{"formula": "amorphous Ti35Si33Nb32 oxide", "xc": "r²SCAN+rVV10", "remark": "a learned potential made the glass", "Cahill–Pohl κ_min at 300 K [W/mK]": 0.91, "high-temperature minimum thermal conductivity (Cahill model) [W/mK]": 1.0, "longitudinal sound speed c_L [km/s]": 5.01, "v_T [km/s]": 2.85}
{"formula": "Si₁₂.₃Ge₈.₆W₇.₄Ti₂.₅O₆₉.₁ glass", "xc": "r²SCAN+rVV10", "remark": "a learned potential made the glass; this method failed its lab check; its conductivities tend to be low", "κ_AF(300 K) [W/mK]": 0.527, "thermal diffusivity (300 K) [mm²/s]": 0.312}